Computed values

rhombohedral barium hafnium sulfide [No. 167], Va(S) (q = 0), 30-atom host supercell; hybrid DFT (HSE06) (remark: doubtful: the moment doesn't fit the electron count, so bands are partly filled on this k-mesh); calculated largest gap near EF: 1.840 eV; calculated energy gap between occupied and unoccupied states: 0.000 eV; net spin magnetic moment per cell: 1 μB; maximum local spin moment: 0.169 μB
rhombohedral Ga₇AlAs₇Sb [No. 160], Sb(As) (q = 0) (site 3 of 7), 48-atom host supercell; M06-SX; calculated largest gap near EF: 0.667 eV; calculated energy gap between occupied and unoccupied states: 0.667 eV
rhombohedral Lu₂ScAlO₆ [No. 146], Pb(Sc), substituted fraction x = 1/4; hybrid DFT (HSE06); calculated largest gap near EF: 2.321 eV; calculated energy gap between occupied and unoccupied states: 1.014 eV; net spin magnetic moment per cell: 1 μB; maximum local spin moment: 0.199 μB
rhombohedral KScTl₂I₆ [No. 146], Br(I) (site 1 of 2), substituted fraction x = 1/18; HISS; calculated largest gap near EF: 3.765 eV; calculated energy gap between occupied and unoccupied states: 3.765 eV
orthorhombic cadmium orthostannate, Br(O) (5-fold site), doped with 6.25% bromine; hybrid DFT (HSE06); calculated largest gap near EF: 1.463 eV; calculated energy gap between occupied and unoccupied states: 0.000 eV
orthorhombic ScBiO₄ [No. 65], Cd(Sc), substituted fraction x = 1/4; DD-r2SCANH; calculated largest gap near EF: 0.951 eV; calculated energy gap between occupied and unoccupied states: 0.000 eV; net spin magnetic moment per cell: 1 μB; maximum local spin moment: 0.178 μB
orthorhombic strontium tin oxide [No. 62]; r2SCANh; calculated largest gap near EF: 3.440 eV; calculated energy gap between occupied and unoccupied states: 3.440 eV [lab value: band gap 4.27 eV (orthorhombic perovskite, indirect)]
AgGaBr2I2 [P1]; hybrid DFT (HSE06); calculated largest gap near EF: 3.754 eV; calculated energy gap between occupied and unoccupied states: 3.754 eV
Ga5Al2N7 [Imm2], As substituting for N (site 4 of 4), 2.86% As; AK13; calculated largest gap near EF: 2.431 eV; calculated energy gap between occupied and unoccupied states: 2.431 eV
trigonal AgTlGeF₆ [No. 149], O(F), doped with 16.7% oxygen; hybrid DFT (HSE06); calculated largest gap near EF: 2.721 eV; calculated energy gap between occupied and unoccupied states: 2.231 eV; net spin magnetic moment per cell: 1 μB; maximum local spin moment: 0.406 μB
Sb₆STe₈, S(Sb) (q = 0) (site 3 of 3) in a sheet, 30-atom host supercell; hybrid DFT (HSE06); calculated largest gap near EF: 0.821 eV; calculated energy gap between occupied and unoccupied states: 0.000 eV
tetragonal cesium strontium trifluoride [No. 127], Cs(Sr) (q = 0), 40-atom host supercell; hybrid DFT (HSE06); calculated largest gap near EF: 6.999 eV; calculated energy gap between occupied and unoccupied states: 0.643 eV; net spin magnetic moment per cell: 1 μB; maximum local spin moment: 0.210 μB
1T-platinum(IV) sulfide [No. 164], Ir(Pt), substituted fraction x = 1/9; rSCAN; calculated largest gap near EF: 0.521 eV; calculated energy gap between occupied and unoccupied states: 0.000 eV [lab value: undoped PtS2 (P-3m1): band gap 0.95 eV]
orthorhombic YSO [No. 64]; RS-DDH; calculated largest gap near EF: 2.439 eV; calculated energy gap between occupied and unoccupied states: 2.439 eV
hexagonal magnesium boronitride [No. 194], Ge(B), substituted fraction x = 1/8; r2SCAN+rVV10; calculated largest gap near EF: 0.561 eV; calculated energy gap between occupied and unoccupied states: 0.561 eV
monoclinic Ga₂AlP₃ [No. 8], Va(P) (q = 0) (site 4 of 6), 36-atom host supercell; hybrid DFT (HSE06); calculated largest gap near EF: 1.032 eV; calculated energy gap between occupied and unoccupied states: 0.242 eV; net spin magnetic moment per cell: 1 μB; maximum local spin moment: 0.147 μB